Cu migration by the vacancy mechanism in MoP (P-6m2) (on P's site, paired with a vacancy of P) was studied in r2SCAN (remark: this method missed its lab check), where its activation energy of diffusion at a fixed vacancy concentration equals 1.94 eV.
the gas-phase reaction ReCp(CO)2(NH3) → ReCp(CO)2 + NH3 was studied in ωB97M(2)//PBE0-D3(BJ) (remark: not checked against measurements), where its bond dissociation enthalpy at 298 K equals 166.8 kJ/mol.
Within r2SCAN, an In atom (bonded to 6 O; 3.68 Å from the defect) at an O vacancy holding one H (charge +1; as H on metal; the missing O was bonded to 3 In; nearest metals In at 2.0 Å, In at 2.1 Å, In at 2.2 Å, In at 3.7 Å and In at 3.7 Å) in amorphous In-Ga oxide (In:Ga = 3:1) (remark: not checked against measurements; a learned potential made the glass; without the cell's charged background, about 0.2 eV higher per unit of positive charge; with the core hole its sign may differ) is found to have an initial-state In 1s binding-energy shift (relative to its element's mean in the defect-free film) of 0.02 eV and an initial-state In 1s binding-energy shift (relative to the same atom without the defect) of 0.15 eV.
Within r2SCAN+rVV10, RuCp2 adsorbed on bare rutile TiO2(110) (coverage 0.87 per nm², intact) is found to have a shortest bond from adsorbate C to surface Ti of 3.05 Å and a largest change in C-C bond length on adsorption of 0.012 Å.
Within DD-PBE0 on r2SCAN+rVV10 geometries, anatase TiO2 with 1 Sc for Ti and 1 interstitial Li in 8 formula units (lowest arrangement found, stress-free, space group P1) (remark: not checked against measurements; functionals give different space groups) is found to have a calculated band gap of 3.27 eV.
charge-compensated Mg-doped tetragonal HfO$_2$ (P42/nmc) with Mg on 3.12% of cation sites and vacancies on 1.56% of O sites (Hf$_{31}$MgO$_{63}$ SQS supercell, one configuration, matched to the polar phase's (001) plane at -1% biaxial strain, own lowest-energy orientation) was studied in PBEsol (remark: the same calculation in r2SCAN+rVV10 missed its lab check; the tetragonal cell is distorted, and is tetragonal only on average), where its energy relative to the polar Pca21 film equals 50.1 meV per formula unit.
A missing La atom paired with an Al atom occupying a La lattice site in hexagonal La$_2$O$_3$ (P$\bar{3}$m1, No. 164) (lowest-energy configuration for each charge state) was studied in HSE06 (remark: not checked against measurements), where its slope of the formation energy with tensile biaxial strain in the (001) plane (charge -3, Fermi level at the valence band top) equals 121 meV/%, its slope of the formation energy with tensile strain under uniaxial stress along [100] (charge -3, Fermi level at the valence band top, minimum over orientations) equals -1 meV/% and its slope of the formation energy with tensile strain under uniaxial stress along [100] (charge -3, Fermi level at the valence band top, maximum over orientations) equals 31 meV/%.
Within r2SCAN+rVV10, atomic H adsorbed on bare Co(0001) (coverage 1.19 per nm²) is found to have a net Bader charge on the adsorbate of -0.36 e, a work function change on adsorption of -0.02 eV and a magnitude of the adsorbate's Hirshfeld spin moment of 0.01 μB.
Within r2SCAN+rVV10, Hf$_{0.5}$Zr$_{0.5}$O$_2$ in the centrosymmetric, antipolar orthorhombic Pbca structure (Hf$_{16}$Zr$_{16}$O$_{64}$ SQS supercell, one configuration, matched to the polar phase's (111) plane at -2% biaxial strain, own lowest-energy orientation) (remark: not checked against measurements) is found to have a shortest edge of the pseudocubic cell of 4.983 Å, a middle edge of the pseudocubic cell of 5.030 Å and a longest edge of the pseudocubic cell of 5.201 Å.
Au on Ga's site in InGaZnO4 (P2/m) (with its cations ordered, net spin 1 μB at charge +1 and 0 μB at charge 0) was studied in DD-r2SCAN + one-dimensional multiphonon theory with HSE06 coupling (remark: from an extrapolated curve; other routes probably dominate; such values missed their lab check badly, and real capture can be far faster), where its direct multiphonon capture cross-section at 300 K (hole capture at charge 0) equals 2.5e-18 cm².
interstitial F in amorphous In-Ga-Zn oxide (In:Ga:Zn = 3:1:1) (charge -1, as a fluoride ion, with F bonded to In at 2.17 Å, Ga at 2.18 Å, In at 2.21 Å) was studied in r2SCAN (remark: a learned potential made the glass), where its highest harmonic wavenumber of the defect's atoms, with the host held equals 456 cm-1 and its Bader charge of that F equals -0.81 e.
Si2Cl6 adsorbed on a full inhibitor layer of (dimethylamino)trimethylsilane (bound by SiMe3(NMe2) → SiC5H14N* + ½ H2; 2.0 per nm²), less one molecule per cell, on clean W(110) (surface cell area 1.48 nm²) was studied in rev-vdW-DF2//r2SCAN+rVV10 (remark: not checked against measurements; its electronic state is in doubt), where its molecular adsorption energy (negative if bound) equals -0.79 eV.
Within ωB97X-D3(BJ), the vapor-phase oxidative addition (OA) step Rh(CH$_2$CHCH$_2$)(CO)$_2$ + H$_2$ → RhH$_2$(CH$_2$CHCH$_2$)(CO)$_2$ is found to have a Hirshfeld charge on the Rh in the first reactant of 0.16 e, a H-H distance (reacting bond in the second reactant) of 0.76 Å and a H-H Mayer bond order (reacting bond in the second reactant) of 1.00.
gaseous RhF (name: rhodium monofluoride) was studied in ωB97X-D3(BJ), where its Hirshfeld charge on the Rh atom equals 0.39 e, its Hirshfeld charge on the F atom equals -0.39 e, its Hirshfeld spin population on the Rh atom equals 1.86 and its Hirshfeld spin population on the F atom equals 0.14.
CH$_3$CH$_2$CH/ε-TaN(10$\bar{1}$1) (N-terminated surface) was studied in optB88-vdW//rev-vdW-DF2 (remark: the same calculation in rev-vdW-DF2 missed its lab check), where its formation energy (against CH4(g) and H2(g)) equals 1.02 eV.
Tetrakis(dimethylamido)hafnium adsorbed on a full inhibitor layer of bis(dimethylamino)dimethylsilane (bound by SiMe2(NMe2)2 + H* → SiC4H12N* + C2H7N; 1.8 per nm²) on a-Al$_2$O$_3$ (7.2 OH/nm²) (surface cell area 1.11 nm²) was studied in transition-state theory on ωB97M-V//r2SCAN+rVV10 (remark: not checked against measurements; one patch of a glass that a learned potential made; the slab has a lower form; with estimated vibrations), where its log10 of the rate constant of molecular desorption in s⁻¹ (150 °C) equals 11.9.